Simulation summary

isolated slab with 6 metal-atom layers built from bulk ferroelectric Pca21 Hf$_{0.5}$Zr$_{0.5}$O$_{2}$ in the (100) orientation, polar axis ∥ c, Hf–Zr alternating planes, 1×2 cell, bare, 2 Ga on Hf and 1 V_O per 51 Å² cell, dopants at the outermost cation layer of the lower-vacuum-level face (as found before doping) by r²SCAN+rVV10 (remark: not checked against measurements; the doped film is only metastable) => ⟨ECoN⟩ of Ga 4.25, average Ga–ligand distance in the first coordination shell 1.893 angstrom, average Bader effective charge of Ga 1.90 e, smallest gallium–gallium spacing 3.62 angstrom, minimum distance between Ga and the oxygen vacancy 2.53 angstrom, bond-vector change averaged over bonds far from the dopants 0.01 angstrom